{"formula": "HfF4(100)", "case": "reaction Hf* + NH3(g) → Hf(NH3)* at a top Hf atom (originally bonded to 6 F), 1.52 nm² cell", "xc": "rev-vdW-DF2//r2SCAN+rVV10", "remark": "not checked against measurements", "reaction energy of the ligand's uptake [eV]": -1.52}
{"formula": "SrF2(111)", "case": "reaction Sr* + F* + SiH4(g) → SrH* + SiH3F(g) at a top Sr atom (originally bonded to 7 F), 1.29 nm² cell", "xc": "HSE06-D3(BJ)//r2SCAN+rVV10", "remark": "not checked against measurements", "reaction energy of the ligand's uptake [eV]": 1.30}
{"formula": "bare bixbyite-type Sc₂O₃(111)", "case": "reaction Sc* + CF3COOH(g) → Sc(CF3COO)* + H* (on O) at a top Sc atom (originally bonded to 5 O), 1.67 nm² supercell", "xc": "r2SCAN+rVV10", "remark": "not checked against measurements; a state may be metastable", "reaction energy of the ligand's uptake [eV]": -2.63}
{"formula": "α-AlF₃ (112̄0)", "case": "reaction Al(CH3)* + F* + Al(CH3)3(g) → Al(CH3)2* + AlF(CH3)2(g) at a top Al atom (originally bonded to 5 F), 1.39 nm² supercell", "xc": "ωB97M-V//r2SCAN+rVV10", "remark": "not checked against measurements; a state may be metastable", "reaction energy of the ligand's uptake [eV]": 1.24}
{"formula": "β-ZrF₄ (100) surface", "case": "reaction Zr* + NH3(g) → Zr(NH3)* at a top Zr atom (originally bonded to 6 F), 1.54 nm² supercell", "xc": "ωB97M-V//r2SCAN+rVV10", "remark": "not checked against measurements", "reaction energy of the ligand's uptake [eV]": -1.59}
{"formula": "(100) HfF₄ with one additional HfF₄ unit", "case": "reaction HfCl2* + F* + SiCl4(g) → HfCl3* + SiFCl3(g) at the added Hf atom (originally bonded to 6 F), 1.52 nm² supercell", "xc": "r2SCAN+rVV10", "remark": "not checked against measurements", "reaction energy of the ligand's uptake [eV]": -0.24}
{"formula": "fluorinated β-Ga2O3(010), with 11.6 F per nm²", "case": "reaction Ga(OCH3)* + F* + CH3OH(g) → Ga(OCH3)2* + HF(g) at a top Ga atom (originally bonded to 3 F and 2 O), 1.37 nm² cell", "xc": "rev-vdW-DF2//r2SCAN+rVV10", "remark": "not checked against measurements; the surface is metastable, as it has a lower form", "reaction energy of the ligand's uptake [eV]": -0.11}
{"formula": "fluorinated monoclinic HfO2(-111), with 18.3 F per nm²", "case": "reaction HfBr2* + F* + HBr(g) → HfBr3* + HF(g) at a top Hf atom (originally bonded to already come out onto the surface, 6.3 Å from its site, and has 6 F), in a rebuilt form of the surface, 1.31 nm² cell", "xc": "HSE06-D3(BJ)//r2SCAN+rVV10", "remark": "not checked against measurements; the surface has many rebuilt forms, and lower ones may exist; the surface is metastable, as it has a lower form", "reaction energy of the ligand's uptake [eV]": 0.13}
{"formula": "Cl-terminated m-HfO₂(1̄11) (9.2 Cl nm⁻²)", "case": "reaction Hf(C2H5)3* + Cl* + C2H6(g) → Hf(C2H5)4* + HCl(g) at a top Hf atom (originally bonded to 4 O and 3 Cl), 1.31 nm² supercell", "xc": "rev-vdW-DF2//r2SCAN+rVV10", "remark": "not checked against measurements; includes the strain of a crowded layer; may include a rearrangement of the surface", "reaction energy of the ligand's uptake [eV]": 2.68}
{"formula": "NiCl2(10-14)", "case": "reaction Ni(CNCH3)* + CNCH3(g) → Ni(CNCH3)2* at a top Ni atom (originally bonded to 5 Cl), 1.44 nm² cell", "xc": "RPBE//r2SCAN+rVV10", "remark": "not checked against measurements", "reaction energy of the ligand's uptake [eV]": 0.01}
{"formula": "fluorinated (0001)-oriented alpha-phase Al₂O₃, fluorine areal density 10.2×10¹⁴ cm⁻²", "case": "reaction Al(OCH3)* + F* + Si(CH3)3(OCH3)(g) → Al(OCH3)2* + SiF(CH3)3(g) at a top Al atom (originally bonded to 3 F and 3 O), rebuilt surface, 1.37 nm² simulation cell", "xc": "ωB97M-V//r2SCAN+rVV10", "remark": "not checked against measurements; the starting site has a lower form; the surface has many rebuilt forms, and lower ones may exist", "reaction energy of the ligand's uptake [eV]": -0.71}
{"formula": "adatom on Cu(111)", "case": "reaction Cu(HCOO)* + HCOOH(g) → Cu(HCOO)2* + 0.5 H2(g) at the added Cu atom (originally bonded to 3 Cu), 1.37 nm² supercell", "xc": "rev-vdW-DF2//r2SCAN+rVV10", "remark": "not checked against measurements; a state may be metastable", "reaction energy of the ligand's uptake [eV]": -0.59}
{"formula": "fluorinated bixbyite In2O3(111), with 3.4 F per nm²", "case": "reaction In(hfac)2* + F* + Hhfac(g) → In(hfac)3* + HF(g) at a top In atom (originally bonded to 3 O and 3 F), 1.78 nm² cell", "xc": "r2SCAN+rVV10", "remark": "not checked against measurements; a state may be metastable", "reaction energy of the ligand's uptake [eV]": 1.02}
{"formula": "LaF₃(0001) slab", "case": "reaction La* + F* + C2H6(g) → La(C2H5)* + HF(g) at a top La atom (originally bonded to 9 F), 1.33 nm² supercell", "xc": "r2SCAN+rVV10", "remark": "not checked against measurements", "reaction energy of the ligand's uptake [eV]": 3.00}
{"formula": "MgCl2(10-14)", "case": "reaction Mg* + Cl* + HCOOH(g) → Mg(HCOO)* + HCl(g) at a top Mg atom (originally bonded to 5 Cl), 1.56 nm² cell", "xc": "rev-vdW-DF2//r2SCAN+rVV10", "remark": "not checked against measurements", "reaction energy of the ligand's uptake [eV]": -0.13}
{"formula": "adatom on Co(0001)", "case": "reaction Co(CH3COO)* + CH3COOH(g) → Co(CH3COO)2* + 0.5 H2(g) at the added Co atom (originally bonded to 3 Co), 1.31 nm² supercell", "xc": "rev-vdW-DF2//r2SCAN+rVV10", "remark": "not checked against measurements", "reaction energy of the ligand's uptake [eV]": -1.12}
{"formula": "CuCl₂(001) slab", "case": "reaction Cu* + Cl* + H2(g) → CuH* + HCl(g) at a top Cu atom (originally bonded to 4 Cl), 1.67 nm² supercell", "xc": "RPBE//r2SCAN+rVV10", "remark": "not checked against measurements; a lower magnetic state may exist; a state may be metastable; its electronic state is in doubt", "reaction energy of the ligand's uptake [eV]": 0.09}
{"formula": "clean MgO(100) surface", "case": "reaction Mg* + Hacnac(g) → Mg(acnac)* + H* (on O) (acnac = 4-iminopent-2-en-2-olate) at a top Mg atom (originally bonded to 5 O), 1.41 nm² supercell", "xc": "rev-vdW-DF2//r2SCAN+rVV10", "remark": "not checked against measurements", "reaction energy of the ligand's uptake [eV]": -0.72}
{"formula": "fluorinated rutile SnO2(110), with 9.3 F per nm²", "case": "reaction Sn* + F* + Al(CH3)3(g) → Sn(CH3)* + AlF(CH3)2(g) at a top Sn atom (originally bonded to 5 O and 1 F), 1.29 nm² cell", "xc": "r2SCAN+rVV10", "remark": "not checked against measurements; a state may be metastable; sensitive to the slab's thickness", "reaction energy of the ligand's uptake [eV]": -1.61}
{"formula": "InF3(01-12)", "case": "reaction In(CO)* + CO(g) → In(CO)2* at a top In atom (originally bonded to 6 F), 1.17 nm² cell", "xc": "HSE06-D3(BJ)//r2SCAN+rVV10", "remark": "not checked against measurements; a state may be metastable", "reaction energy of the ligand's uptake [eV]": 1.13}
{"formula": "α-cristobalite SiO₂(101) with 4.9 F atoms per nm²", "case": "reaction Si* + F* + H2(g) → SiH* + HF(g) at a top Si atom (originally bonded to 3 O and 1 F), 1.63 nm² supercell", "xc": "ωB97M-V//r2SCAN+rVV10", "remark": "not checked against measurements", "reaction energy of the ligand's uptake [eV]": 1.36}
{"formula": "fluorinated wurtzite ZnO(10-10), with 11.9 F per nm²", "case": "reaction Zn* + en(g) → Zn(en)* (en = ethylenediamine) at a top Zn atom (originally bonded to 4 F and 1 O), 1.34 nm² cell", "xc": "RPBE//r2SCAN+rVV10", "remark": "not checked against measurements; the surface is metastable, as it has a lower form", "reaction energy of the ligand's uptake [eV]": -0.28}
{"formula": "non-crystalline GaF₃", "case": "reaction GaCl* + F* + HCl(g) → GaCl2* + HF(g) at a top Ga atom (originally bonded to 5 F), 1.39 nm² supercell", "xc": "r2SCAN+rVV10", "remark": "not checked against measurements; a state may be metastable; one site of one small amorphous model", "reaction energy of the ligand's uptake [eV]": -0.11}
{"formula": "fluorinated anatase TiO₂(101), with 10.3 F per nm²", "case": "reaction Ti(CH3)2* + F* + CH4(g) → Ti(CH3)3* + HF(g) at a top Ti atom (originally bonded to 4 O and 2 F), 1.16 nm² supercell", "xc": "rev-vdW-DF2//r2SCAN+rVV10", "remark": "not checked against measurements; a state may be metastable", "reaction energy of the ligand's uptake [eV]": 3.67}